Computed values

gas-phase dissociative ionization e⁻ + V(OMe)2 → V(OMe) + OCH3⁺ (rearranged) + 2 e⁻ / PBE0-D3(BJ)//ωB97X-D3(BJ) (remark: not checked against measurements) / thermochemical threshold at 0 K: 11.97 eV
gas-phase ion-pair formation e⁻ + SiMeCl3 → SiMeCl2⁺ + Cl⁻ + e⁻ / r2SCAN-D4//ωB97X-D3(BJ) (remark: not checked against measurements) / thermochemical threshold at 0 K: 8.47 eV
BH2⁻ + SiH3 channel of dissociative attachment to BH2(SiH3) in the gas phase / PBE0-D3(BJ)//ωB97X-D3(BJ) (remark: not checked against measurements; a ground state's spin is unsure) / thermochemical threshold at 0 K: 3.15 eV
SnH⁻ + NH2 channel of dissociative attachment to SnH(NH2) in the gas phase / ωB97M-V//ωB97X-D3(BJ) (remark: not checked against measurements) / thermochemical threshold at 0 K: 2.09 eV
the gas-phase dissociative ionization e⁻ + PCl2(SH) → PCl2⁺ + SH + 2 e⁻ / ωB97M-V//ωB97X-D3(BJ) (remark: not checked against measurements) / thermochemical threshold at 0 K: 11.16 eV
F-loss channel forming Ir(CO)⁻ in DEA to gaseous IrF(CO) / ωB97M-V//ωB97X-D3(BJ) (remark: not checked against measurements; unsure, as CCSD(T) disagrees; includes a large, rough spin-orbit shift) / thermochemical threshold at 0 K: 3.35 eV
gas-phase dissociative electron attachment e⁻ + CHCl=CHCl → CHCl⁻ + CHCl, parent molecule: (Z)-1,2-dichloroethylene / B2GP-PLYP-D3(BJ)//ωB97X-D3(BJ) (remark: not checked against measurements; a ground state's spin is unsure) / thermochemical threshold at 0 K: 5.46 eV
gas-phase ion-pair formation e⁻ + Zr(OEt)4 → Zr(OEt)3⁺ + OEt⁻ + e⁻ / B2GP-PLYP-D3(BJ)//ωB97X-D3(BJ) (remark: not checked against measurements) / thermochemical threshold at 0 K: 8.99 eV
gas-phase dissociative ionization e⁻ + Ir(MeCp)(CO) → Ir(CO)⁺ + MeCp + 2 e⁻ / PBE0-D3(BJ)//ωB97X-D3(BJ) (remark: not checked against measurements; a ground state's spin is unsure) / thermochemical threshold at 0 K: 11.77 eV
gas-phase dissociative electron attachment e⁻ + SnF4(PMe3) → SnF3(PMe3)⁻ (as loosely held pieces) + F / ωB97M-V//ωB97X-D3(BJ) (remark: not checked against measurements) / thermochemical threshold at 0 K: 1.34 eV
ion-pair production in the gas phase (e + GeH2F2 → GeH2F⁺ + F⁻ + e) / B2GP-PLYP-D3(BJ)//ωB97X-D3(BJ) (remark: not checked against measurements) / thermochemical threshold at 0 K: 10.39 eV
gas-phase dissociative ionization e⁻ + C6H5F → C6H4F⁺ (SMILES Fc1[c]cccc1) + H + 2 e⁻, parent molecule: fluorobenzene / ωB97M-V//ωB97X-D3(BJ) / thermochemical threshold at 0 K: 13.80 eV
gas-phase dissociative electron attachment e⁻ + TeMe2 → TeMe + CH3⁻ / PBE0-D3(BJ)//ωB97X-D3(BJ) (remark: not checked against measurements) / thermochemical threshold at 0 K: 2.27 eV
gas-phase electron-impact dissociative ionization e + BrCN → CN⁺ + Br + 2e, parent molecule: cyanogen bromide / r2SCAN-D4//ωB97X-D3(BJ) / thermochemical threshold at 0 K: 17.74 eV
gas-phase electron-impact dissociative ionization e + CoOCl → CoCl⁺ + O + 2e / B2GP-PLYP-D3(BJ)//ωB97X-D3(BJ) (remark: not checked against measurements) / thermochemical threshold at 0 K: 13.09 eV
SiCl2⁺ + PH3 + 2e⁻ channel in electron ionization of gas-phase SiCl2(PH3) / ωB97M-V//ωB97X-D3(BJ) (remark: not checked against measurements) / thermochemical threshold at 0 K: 9.88 eV
gas-phase electron-impact dissociative ionization e + CHBrI2 → CBrI2⁺ + H + 2e / ωB97M-V//ωB97X-D3(BJ) / thermochemical threshold at 0 K: 11.52 eV
the gas-phase dissociative ionization e⁻ + SiF2(SH) → SiF2 + SH⁺ + 2 e⁻ / ωB97M-V//ωB97X-D3(BJ) (remark: not checked against measurements) / thermochemical threshold at 0 K: 11.99 eV
gas-phase dissociative electron attachment e⁻ + Mo(MeCp)(CO) → Mo(CO) + MeCp⁻ / ωB97M-V//ωB97X-D3(BJ) (remark: not checked against measurements; a ground state's spin is unsure) / thermochemical threshold at 0 K: 2.49 eV
gas-phase dissociative ionization e⁻ + BMe2(AsH3) → BMe2 + AsH3⁺ + 2 e⁻ / ωB97M-V//ωB97X-D3(BJ) (remark: not checked against measurements; the neutral has a lower form) / thermochemical threshold at 0 K: 10.14 eV
the gas-phase dissociative electron attachment e⁻ + TaF5(CO) → TaF4(CO)⁻ + F / B2GP-PLYP-D3(BJ)//ωB97X-D3(BJ) (remark: not checked against measurements) / thermochemical threshold at 0 K: 3.76 eV
Zr(NH2)⁻ + NH2 channel of dissociative attachment to Zr(NH2)2 in the gas phase / r2SCAN-D4//ωB97X-D3(BJ) (remark: not checked against measurements; a ground state's spin is unsure) / thermochemical threshold at 0 K: 3.70 eV
gas-phase dissociative ionization e⁻ + Si(NEt2)(OMe)3 → Si(NEt2)(OMe)2⁺ + OCH3 + 2 e⁻ / ωB97M-V//ωB97X-D3(BJ) (remark: not checked against measurements) / thermochemical threshold at 0 K: 10.69 eV
the gas-phase ion-pair formation e⁻ + TaF3Cl2 → TaF3Cl⁺ + Cl⁻ + e⁻ / r2SCAN-D4//ωB97X-D3(BJ) (remark: not checked against measurements) / thermochemical threshold at 0 K: 8.12 eV
gas-phase reaction e + Ga(NH3) → NH3⁺ + Ga + 2e / r2SCAN-D4//ωB97X-D3(BJ) (remark: not checked against measurements) / thermochemical threshold at 0 K: 10.36 eV
the gas-phase dissociative electron attachment e⁻ + MoCl2Br3 → MoClBr3⁻ + Cl / r2SCAN-D4//ωB97X-D3(BJ) (remark: not checked against measurements) / thermochemical threshold at 0 K: -0.59 eV
gas-phase dissociative electron attachment e⁻ + PdCpF → PdCp + F⁻ / ωB97M-V//ωB97X-D3(BJ) (remark: not checked against measurements; a ground state's spin is unsure; a structure keeps a stray imaginary mode) / thermochemical threshold at 0 K: 0.25 eV
the gas-phase dissociative ionization e⁻ + YF → Y⁺ + F + 2 e⁻ / CCSD(T)//ωB97X-D3(BJ) (remark: not checked against measurements; a ground state's spin is unsure) / thermochemical threshold at 0 K: 13.11 eV
gas-phase dissociative ionization e⁻ + Ni(dmap) → Ni + dmap⁺ (rearranged) + 2 e⁻, dmap: 1-dimethylamino-2-propoxo / ωB97M-V//ωB97X-D3(BJ) (remark: not checked against measurements; the double hybrid and the other functionals disagree) / thermochemical threshold at 0 K: 8.52 eV
the gas-phase dissociative ionization e⁻ + EtOH → CH3CHOH + H⁺ + 2 e⁻, parent molecule: ethanol / PBE0-D3(BJ)//ωB97X-D3(BJ) / thermochemical threshold at 0 K: 17.45 eV
the gas-phase dissociative ionization e⁻ + IrCl(CO)2 → IrCl(CO)⁺ + CO + 2 e⁻ / r2SCAN-D4//ωB97X-D3(BJ) (remark: not checked against measurements) / thermochemical threshold at 0 K: 12.07 eV
dissociative electron ionisation of an isolated ScCl2I molecule giving neutral ScClI, Cl⁺ and 2 outgoing electrons / ωB97M-V//ωB97X-D3(BJ) (remark: not checked against measurements) / thermochemical threshold at 0 K: 17.96 eV